r²SCAN run on tetragonal ScPt₈ [I4/mmm] finished: states at Fermi level with spin-orbit coupling = 1.06 per eV per atom, cohesive energy with spin-orbit coupling = 5.52 eV/atom
r²SCAN run on tetragonal TaCuGa₂ [P4/mmm] finished: states at Fermi level with spin-orbit coupling = 0.20 per eV per atom
r²SCAN+rVV10 run on monoclinic Ca₂YMgTe₄ [P2/m] finished: states at Fermi level with spin-orbit coupling = 0.32 per eV per atom
r²SCAN run on cubic La₂AgSn [Fm-3m] finished: states at Fermi level with spin-orbit coupling = 0.44 per eV per atom
r²SCAN run on hexagonal Mg₂Ir₁₂P₇ [P-6] finished: states at Fermi level with spin-orbit coupling = 0.42 per eV per atom, cohesive energy with spin-orbit coupling = 5.41 eV/atom
r²SCAN run on monoclinic Au₆Zn₂In [C2/m] finished: states at Fermi level with spin-orbit coupling = 0.29 per eV per atom
r²SCAN run on AmAu4 [I4/mmm] finished: states at Fermi level with spin-orbit coupling = 0.86 per eV per atom
r²SCAN run on Zr6IrGe2 [P-62m] finished: states at Fermi level with spin-orbit coupling = 1.08 per eV per atom
r²SCAN run on tetragonal Zr₂PdAu [P4/mmm] finished: states at Fermi level with spin-orbit coupling = 0.96 per eV per atom
r²SCAN run on tetragonal Y₂Rh₂Bi [P4/mbm] finished: states at Fermi level with spin-orbit coupling = 0.58 per eV per atom
r²SCAN run on tetragonal BaAuGaGe₂ [I-4m2] finished: states at Fermi level with spin-orbit coupling = 0.25 per eV per atom
r²SCAN run on monoclinic Li₂PaTiSe₄ [P2/m] finished: states at Fermi level with spin-orbit coupling = 0.04 per eV per atom